formula, space group, case, method, remark, result
Sr2NiTeO6, I4/m, -, r2SCAN, not the ground state, maximum atom-resolved spin moment 1.668 μB
YAgSeTe, R3m, -, RPBE, -, effective mass of electrons 0.73 m0
WMoO6, P21/m, -, rev-vdW-DF2, -, effective mass of electrons 0.51 m0
Cd3B2Pb3C2, P-6m2, -, SCAN, -, mean density of states in a window of roughly ±0.2 eV centred on E_F 0.386 states/eV per atom
Al2AsN, Cm, -1% biaxial strain in the (010) plane, SevenNet-l3i5 (machine-learned potential), -, strain energy per atom 1.492 meV atom⁻¹; mean in-plane stress (negative in compression) -1.521 GPa
LaNi4Cu, P-6m2, +0.5% uniaxial strain along [0001], LDA, -, mean density of states in a window of roughly ±0.2 eV centred on E_F 1.013 states/eV per atom; maximum atom-resolved spin moment 0.000 μB
In4GaAlN6, P3m1, -, GFN1-xTB (tight binding), -, Hill-averaged shear modulus G_H 32.21 GPa; Hill Young's modulus E_H 85.50 GPa; second-order elastic constant C11 127.1 GPa; second-order elastic constant C12 59.12 GPa; second-order elastic constant C13 55.78 GPa; second-order elastic constant C33 148.6 GPa
Hg5Se2Te3, Cm, -, MACE-MPA-0+D3(BJ) (machine-learned potential), -, incompressibility 40 GPa
Ga4Se3Te3, C2, on the lattice of Sb4Se3Te3, PBEsol, -, average nearest-neighbor distance 2.458 Å; avg. 1NN shell distance (Ga site) 2.542 Å
VNbSe4, P-6m2, (0001) plane strained biaxially by +0.8%, PBE+D3(BJ), -, net magnetization 0.18 Bohr magnetons per atom
Hf2Pt2Se3S5, -, "2D sheet, biaxial strain ε_∥ = +0.75%", HSE06@PBE, -, electron affinity χ 4.52 eV
orthorhombic GeS, Pnma, -1.2% biaxial strain in the (100) plane, rev-vdW-DF2, -, longest Ge bond length in the first coordination shell 2.464 Å; strain perpendicular to the (100) plane 0.426 %
TiSiO4, Cmmm, -, SCAN, -, effective mass of electrons 0.91 m0
LuAlTa2O8, P2, in the LuScTa2O8 lattice, PBEsol, -, calculated band gap 3.48 eV
Si8Ge7C, F-43m, -1% biaxial strain in the (001) plane, PET-MAD-S 1.6 (machine-learned potential), -, V/N 19.5 Å^3/atom
Hf3Mo3Sn2, R32, (11-20) plane strained biaxially by +1.2%, SevenNet-l3i5 (machine-learned potential), -, strain energy per atom 3.140 meV atom⁻¹; mean in-plane stress (negative in compression) 2.187 GPa